Crystal & Space group & Case & Theory & MLFF-predicted migration energy Em for 3D diffusion of H_i [eV] \\
\hline
VReO₆ & R3, rhombohedral & ion: H, by: interstitial, directions: 3 & a learned potential (on structures that it relaxed and DFT didn't) & 0.85 \\
Ca₃Al₂Ge₃O₁₂ & Ia3̄d, cubic & ion: H, by: interstitial, directions: 3 & a learned potential (on structures that it relaxed and DFT didn't) & 0.60 \\
wakefieldite (YVO₄) & - & ion: H, by: interstitial, directions: 3 & a learned potential (on structures that it relaxed and DFT didn't) & 0.66 \\
bixbyite Ga₂O₃ & - & ion: H, by: interstitial, directions: 3 & a learned potential (on structures that it relaxed and DFT didn't) & 0.56 \\
CaFeO₃ & Pnma, orthorhombic & ion: H, by: interstitial, directions: 3 & a learned potential (on structures that it relaxed and DFT didn't) & 0.52 \\
CaO2 & C2/c & ion: H, by: interstitial, directions: 3 & a learned potential (on structures that it relaxed and DFT didn't) & 0.21 \\